crystal  system  theory  remark  result
a-HfO2/a-In3GaZn2O8 interface with a nearby oxygen vacancy  5.1 Å into the amorphous HfO2 from interface 1, total charge +1, reaction: H in the O vacancy → the vacancy + H on a nearby anion  HISS  one path at one site in one model; may include a change elsewhere in the stack; not checked against measurements  forward barrier 2.86 eV
V_O near the SiO2/4H-SiC(11-20) interface  0.0 Å into the amorphous SiO2 from interface 1, total charge 0, reaction: Si-Si + H2 → Si-H + H-Si  RPBE  one path at one site in one model; may include a change elsewhere in the stack; the reactants have a lower arrangement; not checked against measurements  forward barrier 1.72 eV; reaction energy (final less initial state) 0.06 eV
dangling bond on an N atom bonded to two Si atoms close to the interface of nitrided SiO2 with Si(001)  1.9 Å into the amorphous SiO2 from interface 2, total charge -1, reaction: N-H + H in a bond of the channel → bare N + H2  DFT-HSE06  one path at one site in one model; the bonds that change differ from those named; not checked against measurements  forward barrier 1.23 eV; reverse barrier 0.12 eV; reaction energy (final less initial state) 1.11 eV
As dangling bond (back-bonds to one As, one Ga and one In) near Al2O3 on In0.5Ga0.5As(001) with an As-terminated surface  1.4 Å into the In0.5Ga0.5As from interface 2, the lower As-terminated (001) face of In0.5Ga0.5As against Al2O3, total charge -1, reaction: As-H + H in a bond of the channel → bare As + H2  DFT-r2SCAN  one path at one site in one model; the bonds that change differ from those named; not checked against measurements  forward barrier 1.21 eV; reverse barrier 1.24 eV; reaction energy (final less initial state) -0.03 eV
a-HfO2/a-In2O3 interface with a nearby oxygen vacancy  2.0 Å into the amorphous HfO2 from interface 1, total charge +1, reaction: H in the O vacancy → the vacancy + H on a nearby anion  DFT-r2SCAN  one path at one site in one model; not checked against measurements  forward barrier 1.54 eV
a regular O atom near the interface of amorphous SiO2 on amorphous InGaZnO4 (model 2)  6.4 Å into the amorphous InGaZnO4 from interface 2, total charge +1, reaction: O-H → H on another O, sought towards the channel's middle  HISS  one path at one site in one model; may include a change elsewhere in the stack; not checked against measurements  forward barrier 0.21 eV
a Si dangling bond (backed by three Si) near the interface of HfO2/SiO2 on Si(001)  0.6 Å into the Si from interface 4, the lower (001) face of Si against SiO2, total charge 0, reaction: Si• + H2 → Si-H + H  r2SCAN+rVV10  one path at one site in one model; the released atom ends up bonded, not free; an end point may not be fully relaxed; more than one step, with one saddle converged; the same calculation in HSE06 missed its lab check  forward barrier 0.99 eV
a regular Ga-O bond near the interface of amorphous HfO2 on amorphous InGa3Zn2O8  1.6 Å into the amorphous InGa3Zn2O8 from interface 2, total charge 0, reaction: Ga-O + H2O → Ga-OH + H-O  RPBE  one path at one site in one model; not checked against measurements  forward barrier 2.55 eV; reverse barrier 2.47 eV; reaction energy (final less initial state) 0.08 eV
N vacancy near the Si3N4/polar-GaN interfaces  0.8 Å into the GaN from interface 2, the N face, (000-1), of GaN against Si3N4, total charge +2, reaction: H in the N vacancy → the vacancy + H on a nearby anion  DFT-r2SCAN  one path at one site in one model; not checked against measurements  forward barrier 1.80 eV; reverse barrier 3.43 eV; reaction energy (final less initial state) -1.64 eV
a Ge dangling bond (backed by three Ge) near the interface of GeO2 on Ge(001) (model 2)  2.3 Å into the Ge from interface 1, total charge 0, reaction: Ge• + H2 → Ge-H + H  DFT-HSE06  one path at one site in one model; the released atom ends up bonded, not free; not checked against measurements  forward barrier 1.11 eV
N DB with two Si back bonds near the Si3N4/Al0.25Ga0.75N interfaces on the polar faces  2.4 Å into the amorphous Si3N4 from interface 2, the N face, (000-1), of Al0.25Ga0.75N against Si3N4, total charge 0, reaction: N• + H2 → N-H + H  HISS  one path at one site in one model; the released atom ends up bonded, not free; not checked against measurements  forward barrier 1.04 eV
an O vacancy near the interface of amorphous Al2O3 on amorphous InGa3Zn2O8  0.8 Å into the amorphous InGa3Zn2O8 from interface 2, total charge +2, reaction: H in the O vacancy + H on a nearby anion → the vacancy + H2  DFT-r2SCAN  one path at one site in one model; the reactants have a lower arrangement; not checked against measurements  forward barrier 0.58 eV; reaction energy (final less initial state) -0.54 eV
regular Si-O bond near the interface of SiO2 on GaN(1-100)  1.3 Å into the amorphous SiO2 from interface 1, total charge 0, reaction: Si-O + H2 → Si-H + H-O  RPBE  one path at one site in one model; not checked against measurements  forward barrier 2.68 eV; reverse barrier 1.27 eV; reaction energy (final less initial state) 1.41 eV
regular aluminum-oxygen bond near the interface of amorphous Al2O3 on amorphous InGaZnO4  0.3 Å into the amorphous InGaZnO4 from interface 1, total charge 0, reaction: among the atoms of Al-O + HF, a step that breaks In-O, In-O, In-O, In-O, In-O, O-Al and O-H and forms In-F, In-O, In-O, In-O, In-O, O-Al and O-H  DFT-r2SCAN  one path at one site in one model; a more direct path may be much lower; may include a change elsewhere in the stack; not checked against measurements  forward barrier 1.80 eV; reverse barrier 1.57 eV
Ge_2Si≡Ge• centre near the interface of SiO2 on relaxed Si0.25Ge0.75(001)  0.5 Å into the Si0.25Ge0.75 from interface 2, total charge 0, reaction: Ge• + H2 → Ge-H + H  r2SCAN+rVV10  one path at one site in one model; the released atom ends up bonded, not free; the reactants have a lower arrangement; the same calculation in HSE06 missed its lab check  forward barrier 0.25 eV; reaction energy (final less initial state) -0.67 eV
Si(001)/Si2N2O interface  Si dangling bond (backed by three Si, a centre of the Pb family) near the interface, 0.8 Å into the Si from interface 1, total charge 0, reaction: Si• + H2 → Si-H + H  RPBE  one path at one site in one model; the released atom ends up bonded, not free; an end point may not be fully relaxed; more than one step, with one saddle converged; the path dips below its start; the same calculation in HSE06 missed its lab check  forward barrier 1.03 eV
Ga DB backed by three N atoms near the Al0.25Ga0.75N(0001)/Al2O3 interface  0.9 Å into the Al0.25Ga0.75N from interface 1, the Ga face, (0001), of Al0.25Ga0.75N against Al2O3, total charge 0, reaction: Ga-H + H2O → Ga-OH + H2  DFT-HSE06  one path at one site in one model; not checked against measurements  forward barrier 0.82 eV
•N=Si2 center near the interface of Si3N4 on Si(001)  3.3 Å into the amorphous Si3N4 from interface 1, total charge 0, reaction: N-H + H′2 → N-H′ + HH′  DFT-r2SCAN  one path at one site in one model; not checked against measurements  forward barrier 2.91 eV; reverse barrier 3.20 eV; reaction energy (final less initial state) -0.29 eV
S vacancy near the interface of a-HfO2 on ML MoS2  1.5 Å into the monolayer MoS2 from interface 1, total charge +1, reaction: H in the S vacancy → the vacancy + H on a nearby anion  r2SCAN+rVV10  one path at one site in one model; not checked against measurements  forward barrier 1.51 eV
O vacancy near the interface of amorphous Al2O3 on bixbyite In2O3(001)  2.5 Å into the bixbyite In2O3 from interface 2, total charge +1, reaction: H in the O vacancy → the vacancy + H on a nearby anion  HISS  one path at one site in one model; not checked against measurements  forward barrier 2.07 eV
regular O atom near the interface of amorphous Al2O3 on β-Ga2O3(-201)  1.9 Å into the amorphous Al2O3 from interface 2, total charge +1, reaction: O-H → H on another O, sought towards the channel's middle  DFT-HSE06  one path at one site in one model; an end point may not be fully relaxed; not checked against measurements  forward barrier 0.15 eV; reverse barrier 0.09 eV; reaction energy (final less initial state) 0.06 eV
host O atom near the interface of a-Al2O3 on a-InGaZn4O7  2.1 Å into the amorphous Al2O3 from interface 2, total charge +1, reaction: O-H → H on another O, sought towards the channel's middle  DFT-HSE06  one path at one site in one model; not checked against measurements  forward barrier 0.17 eV
N vacancy near the SiO2/polar-Al0.25Ga0.75N interfaces  1.3 Å into the Al0.25Ga0.75N from interface 1, the metal face, (0001), of Al0.25Ga0.75N against SiO2, total charge +1, reaction: the N vacancy + H2 → 2 H on its cations  DFT-r2SCAN  one path at one site in one model; not checked against measurements  forward barrier 1.17 eV; reverse barrier 1.63 eV; reaction energy (final less initial state) -0.46 eV
host O atom near the interface of a-HfO2 on a-InGaZn4O7  4.0 Å into the amorphous InGaZn4O7 from interface 1, total charge +1, reaction: O-H → H on another O, sought towards the channel's middle  DFT-HSE06  one path at one site in one model; may include a change elsewhere in the stack; not checked against measurements  forward barrier 0.86 eV; reverse barrier 1.21 eV; reaction energy (final less initial state) -0.35 eV
trivalent Si (one dangling bond, neighbors Ge, O and Si) near the interface between SiO2 and (001)-oriented Si0.5Ge0.5 epitaxially strained to Si  0.7 Å into the Si0.5Ge0.5 from interface 2, total charge 0, reaction: Si-H → bare Si + H in a nearby bond  DFT-HSE06  one path at one site in one model; this method missed its lab check  forward barrier 2.94 eV; reverse barrier 0.76 eV; reaction energy (final less initial state) 2.18 eV
a Si dangling bond (backed by three O) near the interface of SiO2 on Si0.75Ge0.25(001) strained to Si  3.6 Å into the amorphous SiO2 from interface 2, total charge 0, reaction: Si• + HCl → Si-Cl + H  RPBE  one path at one site in one model; the released atom ends up bonded, not free; an end point may not be fully relaxed; more than one step, with one saddle converged; the path dips below its start; not checked against measurements  forward barrier 0.43 eV
regular gallium-oxygen bond near the interface of amorphous HfO2 on amorphous InGaZnO4  1.4 Å into the amorphous InGaZnO4 from interface 1, total charge 0, reaction: among the atoms of Ga-O + HF, a step that breaks Ga-O, In-O, In-O, In-O, In-F, In-O, In-O, Zn-O, Zn-O, O-Hf, O-Hf and Hf-O and forms Ga-F, Ga-O, Ga-O, Ga-O, In-O, In-O, In-O, In-O, Zn-O, O-Hf, Hf-O, Hf-O and Hf-H  r2SCAN+rVV10  one path at one site in one model; a more direct path may be much lower; may include a change elsewhere in the stack; not checked against measurements  forward barrier 1.33 eV; reverse barrier 0.18 eV
Si dangling bond (backed by two N and one O) near the interface of SiO2 on Si3N4  0.7 Å into the amorphous Si3N4 from interface 2, total charge 0, reaction: Si-H → bare Si + H on a nearby anion  RPBE  one path at one site in one model; more than one step, with one saddle converged; not checked against measurements  forward barrier 2.04 eV; reverse barrier 1.67 eV